Calculated properties

We ran DFT (r2SCAN) on a (010)-oriented Na$_{2}$ZrTeO$_{6}$ surface in #14 and found that its surface energy is 1.45 J/m2.
When a (11-20)-oriented Ni$_{4}$Be$_{3}$Si surface in #166 (non-spin-polarized) is calculated with DFT (r2SCAN), the surface energy is 2.05 J/m2.
When the (310) surface of Ca3ZnTe4 in P-43m is calculated with r2SCAN+rVV10, the surface energy is 0.46 J/m2.
We ran DFT (r2SCAN) on a (11-26)-oriented HfZr$_{2}$Co$_{9}$ surface in #166 and found that its surface energy is 2.31 J/m2.
We ran DFT (r2SCAN) on a (10-1)-oriented Sc$_{4}$Pd$_{2}$In$_{5}$ surface in #10 and found that its surface energy is 1.10 J/m2.
When the (10-1) surface of Hf3SnO8 in P2 is calculated with DFT (r2SCAN), the surface energy is 2.16 J/m2.
We ran DFT (r2SCAN) on the (10-2) surface of LiNb3O8 in P21/c and found that its surface energy is 0.98 J/m2.
As measured, TiC (Fm-3m) has a mean surface energy of 1.19 J/m² (polycrystal). We ran DFT (r2SCAN) on a (100)-oriented B1 TiC surface and found that its surface energy is 1.78 J/m2.
When a (101)-oriented Ta$_{2}$Ga surface in #140 is calculated with DFT (r2SCAN), the surface energy is 2.64 J/m2.
When the (0001) surface of MnFeAl in P63/mmc is calculated with DFT (r2SCAN) (remark: perhaps lowered by a distortion), the surface energy is 1.91 J/m2.
We ran DFT (r2SCAN) on a (110)-oriented tetragonal SrSnO$_{3}$ surface and found that its surface energy is 1.31 J/m2.
When a (310)-oriented Yb$_{2}$ZnSe$_{4}$ surface in #227 is calculated with DFT (r2SCAN), the surface energy is 0.49 J/m2.
When a (0001)-oriented Ni$_{3}$Pd$_{4}$ surface in #166 is calculated with DFT (r2SCAN), the surface energy is 1.25 J/m2.
We ran DFT (r2SCAN) on a (131)-oriented Mg$_{2}$SnO$_{4}$ surface in #36 and found that its surface energy is 1.32 J/m2.
We ran DFT (r2SCAN) on a (110)-oriented BeZnSi$_{2}$P$_{4}$ surface in #121 (remark: may be polar) and found that its surface energy is 1.20 J/m2.
When a (100)-oriented LiMg$_{3}$Hg surface in #63 is calculated with DFT (r2SCAN), the surface energy is 0.78 J/m2.
We ran DFT (r2SCAN) on a (10-2)-oriented Ba$_{2}$La$_{2}$O$_{5}$ surface in #14 and found that its surface energy is 0.82 J/m2.
When a (110)-oriented Cu$_{2}$MgSiSe$_{2}$S$_{2}$ surface in #31 is calculated with r2SCAN+rVV10, the surface energy is 0.46 J/m2.
We ran r2SCAN+rVV10 on a (20-1)-oriented RbCuBr$_{2}$ surface in #15 (remark: perhaps lowered by a distortion) and found that its surface energy is 0.24 J/m2.
When a (11-20)-oriented Bi$_{2}$GeSe$_{4}$ surface in #160 is calculated with r2SCAN+rVV10, the surface energy is 0.52 J/m2.
When the (110) surface of SrLaFeO4 in I4mm is calculated with DFT (r2SCAN) (remark: may be polar), the surface energy is 1.75 J/m2.
We ran DFT (r2SCAN) on a (10-14)-oriented Zr$_{3}$VFe$_{8}$ surface in #160 and found that its surface energy is 2.48 J/m2.
We ran DFT (r2SCAN) on a (011)-oriented MgCoNi surface in #74 and found that its surface energy is 1.79 J/m2.
When the (001) surface of Rb2Zn3S4 in Ibam is calculated with DFT (r2SCAN) (remark: may be polar), the surface energy is 1.08 J/m2.
When a (100)-oriented BaCuSn$_{2}$ surface in #63 is calculated with r2SCAN+rVV10, the surface energy is 0.85 J/m2.
We ran r2SCAN+U on a (110)-oriented GaVO$_{4}$ surface in #12 and found that its surface energy is 0.42 J/m2.
When a (110)-oriented Mo$_{3}$Zn$_{2}$N surface in #213 is calculated with DFT (r2SCAN), the surface energy is 2.27 J/m2.
When a (101)-oriented VCo$_{4}$Ga$_{3}$ surface in #139 is calculated with DFT (r2SCAN), the surface energy is 2.12 J/m2.
We ran r2SCAN+rVV10 on the (100) surface of Zn2Sn2As3P in C2 and found that its surface energy is 0.88 J/m2.
We ran r2SCAN+rVV10 on a (10-1)-oriented Ag$_{2}$CdSnSeS$_{3}$ surface in #7 and found that its surface energy is 0.47 J/m2.
When a (100)-oriented La$_{2}$GeTe$_{4}$ surface in #122 is calculated with r2SCAN+rVV10 (remark: perhaps lowered by a distortion), the surface energy is 0.41 J/m2.
When a (32-51)-oriented Li$_{6}$Mg surface in #148 is calculated with DFT (r2SCAN), the surface energy is 0.57 J/m2.